First-principles data

formula	symmetry	case	method	remark	volume per atom [Å3/atom]
RuIrGe	P-62m, no. 189	-	TM	-	14.4
B2AsSb	R3m, no. 160	(0001) plane strained biaxially by +1.6%	PBEsol+D3	-	15.9
In4LaCa	Imm2, no. 44	-	r²SCAN+SOC	-	27.9
YVN2	P63/mmc	-	MS-B86bl	-	11.2
TiZnSc2O6	R-3, no. 148	-	MS-B86bl	-	11.7
CaAl	Cmcm	-	r2SCAN	doubtful: it relaxed to a cell whose proportions differ from the given one's by over 8%	27.9
PbGeTeO6	P312, no. 149	-	PBEsol	-	13.7
Al2GaBAs4	Pmm2, no. 25	-	GFN1-xTB (tight binding)	-	19.8